DFT results

The reaction Ru(tmm)(CO)3 → Ru(tmm)(CO)2* + CO* (Ru(tmm)(CO)3 = tricarbonyl(trimethylenemethane)ruthenium) at a full inhibitor layer of pivalic acid (bound by tBuCOOH → C5H9O2* + ½ H2; 3.9 per nm²) on clean TiN(100) (A = 1.78 nm², P = 10 Pa) was studied in transition-state theory on optB88-vdW//r2SCAN+rVV10 (remark: not checked against measurements; from a constrained structure, not a true saddle; the reference layer relaxed to a lower form; with estimated vibrations), where its log10 of the fraction of impinging molecules that react at 250 °C equals -58.8. The reaction InMe3 → InCH3* + CH3* + CH3* (in which further bonds part too; InMe3 = trimethylindium) on bare Mo(110) (1.12 nm² cell, gas at 10 Pa) was studied in transition-state theory on rev-vdW-DF2//r2SCAN+rVV10 (remark: this method missed its lab check on sticking probabilities; an upper limit; no saddle was found), where its log10 of the fraction of impinging molecules that react at 250 °C equals 0.0. Within transition-state theory with Eckart tunneling on ωB97M-V//ωB97X-D3(BJ), the gas-phase protolysis NiCp2 + CH3OH → Ni(CH3O)Cp + CpH (remark: this method missed its lab check on rates) is found to have a base-10 logarithm of the high-pressure-limit probability of reaction per collision at 100 °C of -17.8, a base-10 logarithm of the high-pressure-limit probability of reaction per collision at 200 °C of -14.9, a base-10 logarithm of the high-pressure-limit probability of reaction per collision at 300 °C of -13.1 and a base-10 logarithm of the high-pressure-limit probability of reaction per collision at 400 °C of -11.8. The reaction MoCl5 → MoCl4* + Cl* at a full inhibitor layer of aniline (bound by aniline → C6H6N* + ½ H2; 1.9 per nm²) on clean Ru(0001) surface (A = 1.57 nm², P = 10 Pa) was studied in transition-state theory on r2SCAN+rVV10 (remark: not checked against measurements; an unconfirmed saddle; the inhibitors move aside, over an unknown barrier; with estimated vibrations), where its log10 of the fraction of impinging molecules that react at 400 °C equals 0.0. Within transition-state theory with Eckart tunneling on ωB97M-V//ωB97X-D3(BJ), the gas-phase protolysis Ir(acac)(CO)2 + HN(CH3)2 → Ir(N(CH3)2)(CO)2 + Hacac (Hacac: acetylacetone (enol), acac: acetylacetonate) (remark: this method missed its lab check on rates; a lower saddle may exist) is found to have a base-10 logarithm of the high-pressure-limit probability of reaction per collision at 100 °C of -19.0, a base-10 logarithm of the high-pressure-limit probability of reaction per collision at 200 °C of -16.1, a base-10 logarithm of the high-pressure-limit probability of reaction per collision at 300 °C of -14.3 and a base-10 logarithm of the high-pressure-limit probability of reaction per collision at 400 °C of -12.9. the reaction of SiH$_2$Cl$_2$ with SiH$_4$ to form SiH$_3$SiH$_2$Cl and HCl in the gas phase was studied in transition-state theory with Eckart tunneling on ωB97M-V//ωB97X-D3(BJ) (remark: not checked against measurements), where its base-10 logarithm of the high-pressure-limit probability of reaction per collision at 100 °C equals -36.9, its base-10 logarithm of the high-pressure-limit probability of reaction per collision at 200 °C equals -29.9, its base-10 logarithm of the high-pressure-limit probability of reaction per collision at 300 °C equals -25.2 and its base-10 logarithm of the high-pressure-limit probability of reaction per collision at 400 °C equals -21.9. Within transition-state theory on r2SCAN+rVV10, the reaction Mo(C6H6)2 → Mo(C6H6)* + C6H6 on amorphous HfO$_2$ film surface with an areal OH density of 6.7/nm² (A = 1.19 nm², P = 10 Pa) (remark: this method missed its lab check on sticking probabilities; a lower path may exist; a structure isn't fully relaxed; one patch of a glass that a learned potential made; the saddle covers only part of the step; the saddle may be that of another motion) is found to have a log10 of the fraction of impinging molecules that react at 250 °C of -9.5. The reaction [C4H9O3P]H* + Hf(NMe2)4 → [C4H9O3P]Hf(NMe2)3* + HNMe2 (Hf(NMe2)4 = tetrakis(dimethylamido)hafnium) at a full inhibitor layer of butylphosphonic acid (bound by BuPO3H2 + OH* → PC4H10O3* + H2O; 5.4 per nm²), less one molecule per cell, on amorphous Al$_2$O$_3$ film surface with an areal OH density of 7.2/nm² (A = 1.11 nm², P = 10 Pa) was studied in transition-state theory on r2SCAN+rVV10 (remark: not checked against measurements; an upper limit; one patch of a glass that a learned potential made; the reference layer relaxed to a lower form; the slab has a lower form; with estimated vibrations), where its log10 of the fraction of impinging molecules that react at 250 °C equals 0.0. Within transition-state theory on HSE06-D3(BJ)//r2SCAN+rVV10, the reaction O-H* + Hf(NEtMe)4 → O-Hf(NEtMe)3* + HNEtMe (Hf(NEtMe)4 = tetrakis(ethylmethylamido)hafnium) on amorphous MoO3 with 4.1 OH per nm² (a model of molybdenum's native oxide) (1.46 nm² cell, gas at 10 Pa) (remark: r2SCAN+rVV10 missed its lab check on sticking probabilities; an upper limit; no saddle was found; one patch of a glass that a learned potential made) is found to have a log10 of the fraction of impinging molecules that react at 250 °C of 0.0. The reaction [C5H7O2]* + Mo(PhEt)2 → [C5H7O2]Mo(PhEt)* + PhEt (Mo(PhEt)2 = bis(ethylbenzene)molybdenum) at a full inhibitor layer of acetylacetone (enol) (bound by Hacac + NH2* → C5H7O2* + NH3; 3.4 per nm²), less one molecule per cell, on amorphous Si$_3$N$_4$ with 4.3 NH$_2$ and 4.3 NH per 100 Å² of surface (A = 1.16 nm², P = 10 Pa) was studied in transition-state theory on rev-vdW-DF2//r2SCAN+rVV10 (remark: not checked against measurements; from a constrained structure, not a true saddle; its edge-sharing tetrahedra may be unusually reactive; one patch of a glass that a learned potential made; the slab has a lower form; the top may be a constrained point on the way into the layer; with estimated vibrations), where its log10 of the fraction of impinging molecules that react at 250 °C equals -13.0. the formation of TaBr$_4$ and HBr from TaBr$_5$ and a free H atom via gas-phase abstraction was studied in transition-state theory with Eckart tunneling on ωB97M-V//ωB97X-D3(BJ) (remark: not checked against measurements; strong spin-orbit coupling is left out), where its base-10 logarithm of the high-pressure-limit probability of reaction per collision at 100 °C equals -3.5, its base-10 logarithm of the high-pressure-limit probability of reaction per collision at 200 °C equals -3.1, its base-10 logarithm of the high-pressure-limit probability of reaction per collision at 300 °C equals -2.8 and its base-10 logarithm of the high-pressure-limit probability of reaction per collision at 400 °C equals -2.6. The reaction MoCl5 → MoCl4* + Cl* on bare Pnma-NiSi(010) (b < a, c) (A = 1.13 nm², P = 10 Pa) was studied in transition-state theory on rev-vdW-DF2//r2SCAN+rVV10 (remark: this method missed its lab check on sticking probabilities; an upper limit; no saddle was found; the slab has a lower form), where its log10 of the fraction of impinging molecules that react at 250 °C equals 0.0. Within transition-state theory with Eckart tunneling on ωB97M-V//ωB97X-D3(BJ), the gas-phase reaction Hf(N(CH3)2)4 + cyclo[NHSiH2NHSiH2] → Hf(cyclo[NSiH2NHSiH2])(N(CH3)2)3 + HN(CH3)2 (second reactant: a molecular model of a silazane ring of two Si; surface modeled: silicon nitride) (remark: not checked against measurements; a structure keeps a stray imaginary mode; overstated, as the saddle lies below the reactants) is found to have a base-10 logarithm of the high-pressure-limit probability of reaction per collision at 100 °C of -5.6, a base-10 logarithm of the high-pressure-limit probability of reaction per collision at 200 °C of -5.7, a base-10 logarithm of the high-pressure-limit probability of reaction per collision at 300 °C of -5.8 and a base-10 logarithm of the high-pressure-limit probability of reaction per collision at 400 °C of -5.8. Within transition-state theory with Eckart tunneling on ωB97M-V//ωB97X-D3(BJ), the gas-phase ligand exchange Ru(C2H5)Cp(CO)2 + AlCl3 → RuCpCl(CO)2 + Al(C2H5)Cl2 (remark: not checked against measurements) is found to have a base-10 logarithm of the high-pressure-limit probability of reaction per collision at 100 °C of -9.7, a base-10 logarithm of the high-pressure-limit probability of reaction per collision at 200 °C of -8.9, a base-10 logarithm of the high-pressure-limit probability of reaction per collision at 300 °C of -8.4 and a base-10 logarithm of the high-pressure-limit probability of reaction per collision at 400 °C of -8.1. the gas-phase reaction CoCp(CO)2 + C6H5OH → Co(OC6H5)(CO)2 + CpH (second reactant: a molecular model of a phenolic hydroxyl; surface modeled: an oxidised carbon mask, or a resist) was studied in transition-state theory with Eckart tunneling on ωB97M-V//ωB97X-D3(BJ) (remark: not checked against measurements; needs a change of spin, so may be far slower), where its base-10 logarithm of the probability of reaction per collision on the triplet surface at 100 °C in the high-pressure limit equals -16.9, its base-10 logarithm of the probability of reaction per collision on the triplet surface at 200 °C in the high-pressure limit equals -14.4, its base-10 logarithm of the probability of reaction per collision on the triplet surface at 300 °C in the high-pressure limit equals -12.8 and its base-10 logarithm of the probability of reaction per collision on the triplet surface at 400 °C in the high-pressure limit equals -11.7. Within transition-state theory on r2SCAN+rVV10, the reaction [CH3S]* + HfCl4 → Cl* + [CH3S]HfCl3 at a full inhibitor layer of methanethiol (bound by MeSH → CH3S* + ½ H2; 6.1 per nm²), less one molecule per cell, on clean Cu(111) surface (A = 1.48 nm², P = 10 Pa) (remark: not checked against measurements; no saddle was found; the products lie above the transition state; with estimated vibrations) is found to have a log10 of the fraction of impinging molecules that react at 250 °C of -4.5. the gas-phase oxidative addition Ru(cod)(CO)2 + H2 → RuH2(cod)(CO)2 (cod: 1,5-cyclooctadiene) was studied in transition-state theory with Eckart tunneling on ωB97M-V//ωB97X-D3(BJ) (remark: this method missed its lab check on rates; in ωB97M-V at 300 °C it's limited by collisions, so only an upper bound; overstated, as the saddle lies below the reactants; may be far slower at low pressure), where its base-10 logarithm of the high-pressure-limit probability of reaction per collision at 100 °C equals 0.0, its base-10 logarithm of the high-pressure-limit probability of reaction per collision at 200 °C equals 0.0, its base-10 logarithm of the high-pressure-limit probability of reaction per collision at 300 °C equals 0.0 and its base-10 logarithm of the high-pressure-limit probability of reaction per collision at 400 °C equals 0.0. the gas-phase addition WO2Cl2 + H2 → WH(O)(OH)Cl2 was studied in transition-state theory with Eckart tunneling on ωB97M-V//ωB97X-D3(BJ) (remark: not checked against measurements; may be far slower at low pressure), where its base-10 logarithm of the high-pressure-limit probability of reaction per collision at 100 °C equals -23.7, its base-10 logarithm of the high-pressure-limit probability of reaction per collision at 200 °C equals -19.6, its base-10 logarithm of the high-pressure-limit probability of reaction per collision at 300 °C equals -16.9 and its base-10 logarithm of the high-pressure-limit probability of reaction per collision at 400 °C equals -14.9. Within transition-state theory with Eckart tunneling on ωB97M-V//ωB97X-D3(BJ), the bimolecular gas-phase abstraction step CH$_3$ + MoF$_5$ → CH$_3$F + MoF$_4$ (remark: not checked against measurements) is found to have a base-10 logarithm of the high-pressure-limit probability of reaction per collision at 100 °C of -8.7, a base-10 logarithm of the high-pressure-limit probability of reaction per collision at 200 °C of -7.6, a base-10 logarithm of the high-pressure-limit probability of reaction per collision at 300 °C of -6.9 and a base-10 logarithm of the high-pressure-limit probability of reaction per collision at 400 °C of -6.3. Within transition-state theory with Eckart tunneling on ωB97M-V//ωB97X-D3(BJ), the protonolysis reaction HfI$_4$(g) + N$_2$H$_4$(g) → Hf(NH$_2$NH)I$_3$(g) + HI(g) (remark: this method missed its lab check on rates) is found to have a base-10 logarithm of the high-pressure-limit probability of reaction per collision at 100 °C of -3.6, a base-10 logarithm of the high-pressure-limit probability of reaction per collision at 200 °C of -3.8, a base-10 logarithm of the high-pressure-limit probability of reaction per collision at 300 °C of -3.9 and a base-10 logarithm of the high-pressure-limit probability of reaction per collision at 400 °C of -3.9. Within transition-state theory with Eckart tunneling on ωB97M-V//ωB97X-D3(BJ), the gas-phase protolysis TiCpCl3 + HCOOH → Ti(HCOO)CpCl2 + HCl (remark: this method missed its lab check on rates) is found to have a base-10 logarithm of the high-pressure-limit probability of reaction per collision at 100 °C of -10.7, a base-10 logarithm of the high-pressure-limit probability of reaction per collision at 200 °C of -9.8, a base-10 logarithm of the high-pressure-limit probability of reaction per collision at 300 °C of -9.3 and a base-10 logarithm of the high-pressure-limit probability of reaction per collision at 400 °C of -8.8. Within transition-state theory on r2SCAN+rVV10, the reaction [C6H6N]* + MoCl5 → Cl* + [C6H6N]MoCl4 at a full inhibitor layer of aniline (bound by aniline → C6H6N* + ½ H2; 4.3 per nm²) on clean NiAl(110) (A = 0.92 nm², P = 10 Pa) (remark: not checked against measurements; a lower path may exist; from a constrained structure, not a true saddle; the top may be a constrained point on the way into the layer; with estimated vibrations) is found to have a log10 of the fraction of impinging molecules that react at 400 °C of -12.4. the gas-phase ligand exchange Ta(CH3)3Cl2 + SiH2Cl2 → Ta(CH3)2Cl3 + SiH2ClCH3 was studied in transition-state theory with Eckart tunneling on ωB97M-V//ωB97X-D3(BJ) (remark: not checked against measurements), where its base-10 logarithm of the high-pressure-limit probability of reaction per collision at 100 °C equals -25.5, its base-10 logarithm of the high-pressure-limit probability of reaction per collision at 200 °C equals -21.4, its base-10 logarithm of the high-pressure-limit probability of reaction per collision at 300 °C equals -18.7 and its base-10 logarithm of the high-pressure-limit probability of reaction per collision at 400 °C equals -16.7. Within transition-state theory on optB88-vdW//r2SCAN+rVV10, the reaction SiH(NMe2)3 → Si(NMe2)3* + H* (SiH(NMe2)3 = tris(dimethylamino)silane) on clean W(110) surface (A = 1.13 nm², P = 10 Pa) (remark: r2SCAN+rVV10 missed its lab check on sticking probabilities; an upper limit; no saddle was found) is found to have a log10 of the fraction of impinging molecules that react at 250 °C of 0.0. Within transition-state theory with Eckart tunneling on ωB97M-V//ωB97X-D3(BJ), the gas-phase ligand exchange SiF4 + AlH3 → SiHF3 + AlH2F (remark: not checked against measurements; overstated, as the saddle lies below the reactants) is found to have a base-10 logarithm of the high-pressure-limit probability of reaction per collision at 100 °C of -3.2, a base-10 logarithm of the high-pressure-limit probability of reaction per collision at 200 °C of -3.3, a base-10 logarithm of the high-pressure-limit probability of reaction per collision at 300 °C of -3.3 and a base-10 logarithm of the high-pressure-limit probability of reaction per collision at 400 °C of -3.4. Within transition-state theory with Eckart tunneling on ωB97M-V//ωB97X-D3(BJ), the gas-phase abstraction Ir(MeCp)(cod) + OH → Ir(cyclo[CH2CH2CHCHCH2CHCHCH])(MeCp) + H2O (cod: 1,5-cyclooctadiene) (remark: not checked against measurements; overstated, as the saddle lies below the reactants) is found to have a base-10 logarithm of the high-pressure-limit probability of reaction per collision at 100 °C of -1.9, a base-10 logarithm of the high-pressure-limit probability of reaction per collision at 200 °C of -2.4, a base-10 logarithm of the high-pressure-limit probability of reaction per collision at 300 °C of -2.7 and a base-10 logarithm of the high-pressure-limit probability of reaction per collision at 400 °C of -3.0. Within transition-state theory with Eckart tunneling on ωB97M-V//ωB97X-D3(BJ), the gas-phase silylation Ru(dmpd)2 + SiH4 → Ru(SiH3)(dmpd) + Hdmpd (Hdmpd: 2,4-dimethyl-1,3-pentadiene, dmpd: 2,4-dimethylpentadienyl) (remark: not checked against measurements; in ωB97M-V at 300 °C it's limited by the products' separation, so only an upper bound; part of the path wasn't followed, so the barrier may be higher) is found to have a base-10 logarithm of the high-pressure-limit probability of reaction per collision at 100 °C of -21.7, a base-10 logarithm of the high-pressure-limit probability of reaction per collision at 200 °C of -16.1, a base-10 logarithm of the high-pressure-limit probability of reaction per collision at 300 °C of -12.5 and a base-10 logarithm of the high-pressure-limit probability of reaction per collision at 400 °C of -10.0. the gas-phase ligand exchange Ir(EtCp)(cod) + Al(CH3)3 → Ir(CH3)(cod) + Al(EtCp)(CH3)2 (cod: 1,5-cyclooctadiene) was studied in transition-state theory with Eckart tunneling on ωB97M-V//ωB97X-D3(BJ) (remark: not checked against measurements), where its base-10 logarithm of the high-pressure-limit probability of reaction per collision at 100 °C equals -24.8, its base-10 logarithm of the high-pressure-limit probability of reaction per collision at 200 °C equals -19.2, its base-10 logarithm of the high-pressure-limit probability of reaction per collision at 300 °C equals -16.3 and its base-10 logarithm of the high-pressure-limit probability of reaction per collision at 400 °C equals -14.7. Within transition-state theory with Eckart tunneling on ωB97M-V//ωB97X-D3(BJ), the gas-phase oxidative addition RhCl(PF3)2 + HCl → RhHCl2(PF3)2 (remark: this method missed its lab check on rates; overstated, as the saddle lies below the reactants; may be far slower at low pressure) is found to have a base-10 logarithm of the high-pressure-limit probability of reaction per collision at 100 °C of -3.1, a base-10 logarithm of the high-pressure-limit probability of reaction per collision at 200 °C of -3.3, a base-10 logarithm of the high-pressure-limit probability of reaction per collision at 300 °C of -3.4 and a base-10 logarithm of the high-pressure-limit probability of reaction per collision at 400 °C of -3.4. The reaction O-H* + Hf(NMe2)4 → O-Hf(NMe2)3* + HNMe2 (Hf(NMe2)4 = tetrakis(dimethylamido)hafnium) at a full inhibitor layer of butanethiol (bound by BuSH + OH* → C4H9S* + H2O; 3.1 per nm²), less one molecule per cell, on amorphous Ta$_2$O$_5$ film surface with an areal OH density of 4.7/nm² (A = 1.27 nm², P = 10 Pa) was studied in transition-state theory on optB88-vdW//r2SCAN+rVV10 (remark: not checked against measurements; an upper limit; one patch of a glass that a learned potential made; the slab has a lower form; with estimated vibrations), where its log10 of the fraction of impinging molecules that react at 250 °C equals 0.0. Within transition-state theory with Eckart tunneling on ωB97M-V//ωB97X-D3(BJ), the gas-phase reaction WCl5 + Si(OCH3)(OSiH3)3 → W(OSi(OSiH3)3)Cl4 + CH3Cl (second reactant: a molecular model of a methoxy group; surface modeled: silica) (remark: not checked against measurements; strong spin-orbit coupling is left out) is found to have a base-10 logarithm of the high-pressure-limit probability of reaction per collision at 100 °C of -21.7, a base-10 logarithm of the high-pressure-limit probability of reaction per collision at 200 °C of -18.5, a base-10 logarithm of the high-pressure-limit probability of reaction per collision at 300 °C of -16.4 and a base-10 logarithm of the high-pressure-limit probability of reaction per collision at 400 °C of -14.8. Within transition-state theory on r2SCAN+rVV10, the reaction [C2H3O2]* + Mo(PhEt)2 → [C2H3O2]Mo(PhEt)* + PhEt (Mo(PhEt)2 = bis(ethylbenzene)molybdenum) at a full inhibitor layer of acetic acid (bound by AcOH + OH* → C2H3O2* + H2O; 3.4 per nm²), less one molecule per cell, on amorphous SiO$_2$ film surface with an areal OH density of 4.1/nm² (A = 1.45 nm², P = 10 Pa) (remark: not checked against measurements; from a constrained structure, not a true saddle; one patch of a glass that a learned potential made; the constraint may raise the top; the products lie above the transition state; the slab has a lower form; with estimated vibrations) is found to have a log10 of the fraction of impinging molecules that react at 250 °C of -17.5.